SeS (space group C2, #5) by r²SCAN+rVV10 => hole eff. mass (b direction) 0.57 mₑ, effective hole mass along a direction tilted 35° from the c axis 1.1 mₑ, effective mass of holes at 35° to the bc-plane normal 1.7 mₑ